Simulation summary

| Compound | Space group | System | Method | Result |
|---|---|---|---|---|
| Ca2ScO3 | Immm | - | phonons alone in r²SCAN, at 300 K | mean free path of electrons at 300 K in r2SCAN, with any correction for spin-orbit coupling 6.9 nm; phonon-limited resistivity at 300 K in r2SCAN, with any correction for spin-orbit coupling 23.78 μΩ cm |
| orthorhombic ZnIn2SnN4 | Pmn2_1 | start: HSE06 | GW (G₀W₀@HSE06) | theoretical band gap 1.32 eV |
| trigonal Cu2ZnGaSi2P3S3 | P3_1 | carriers: electrons | HSE | electron mass in HSE06, in the lightest direction 0.24 mₑ; electron mass in HSE06, in the heaviest direction 1.97 mₑ; assured density-of-states mass of the electrons in HSE06 1.95 mₑ; complexity factor of the electrons in HSE06 13.6; assured complexity factor of the electrons in HSE06 13.6; least vertical distance from the electrons' band to the next, near its edge, in HSE06 0.01 eV |
| LaGaGeH | P3m1 | - | r²SCAN | theoretical band gap 0.00 eV |